Calculated properties

| Crystal | System | Method | Remark | TS imaginary frequency (lower bound) [cm^-1] |
|---|---|---|---|---|
| low-cristobalite SiO2(101) carrying 4.9 single (Q³) SiOH groups per 100 Å² | reaction O-BF2* + H2O → O-BF(OH)* + HF (co-reactant's ligand exchange; following O-H* + BF3 → O-BF2* + HF; the grafted B is bonded to one O of the surface), simulation box cross-sectional area: 1.63 nm2 | r²SCAN+rVV10 | - | 308 |
| hydroxylated wurtzite ZnO(0001) bearing 5.6 bridging OH groups per nm² | reaction O-H* + SiCl4 → O-SiCl3* + HCl (first ligand exchange), simulation box cross-sectional area: 1.08 nm2 | r²SCAN+rVV10 | the polar slab has an unscreened field; the saddle covers only part of the step; so low a frequency is only rough | 143 |